Simulation summary

## svabite (calcium arsenate fluoride)
DFT-HSE06 results
calculated bandgap: 6.22 eV

## Ca3RhGa3 [C2/m]
DFT-r2SCAN results
average volume per atom: 23.4 Å^3/atom